DFT results

| Compound | Space group | Case | Functional | Remark | Highest optical phonon frequency at Γ [cm-1] |
|---|---|---|---|---|---|
| trigonal B3GaN4 | P3m1 | - | GFN1-xTB (tight binding) | without LO-TO splitting | 1084 |
| tetragonal BaLa2Hg3 | P4/mmm | lattice parameters set to CaLa2Hg3 values | HSE | without LO-TO splitting | 104 |
| monoclinic In2GaP2Bi | Cm | - | r²SCAN | without LO-TO splitting | 340 |
| TiW4 | I4/m | - | GGA-PBEsol | without LO-TO splitting | 296 |
| KLiTlSb | R3m | - | AM05 | without LO-TO splitting | 362 |
| Rb2NaAuO | P4/mmm | - | GGA-PBEsol | without LO-TO splitting | 414 |
| LuCuGe | P63mc | - | HSE | without LO-TO splitting | 222 |
| NbPt2 | I4/mmm | - | HSE | without LO-TO splitting | 177 |
| Hg2ZnSSe2 | Imm2 | on the lattice of Cd2ZnSSe2 | r²SCAN | without LO-TO splitting | 265 |
| rhombohedral CaZnBr2 | R-3m | lattice parameters set to CaHgBr2 values | r²SCAN | without LO-TO splitting | 241 |
| rhombohedral CsErS2 | R-3m | under biaxial strain of -2.4% in the (0001) plane | GGA-PBEsol | without LO-TO splitting | 270 |
| Ga2AlN2As | P3m1 | - | PET-MAD-S 1.6 (machine-learned potential) | without LO-TO splitting | 724 |
| monoclinic RhTeS2 | C2/m | - | GGA-PBEsol | without LO-TO splitting | 361 |
| Pb4MgSe2Te3 | R3m | - | MACE-MPA-0 (machine-learned potential) | without LO-TO splitting | 204 |
| RaCaSe2 | R-3m | - | HISS | without LO-TO splitting | 201 |
| AlBP2 | P3m1 | on the lattice of GaBP2 | r²SCAN | without LO-TO splitting | 748 |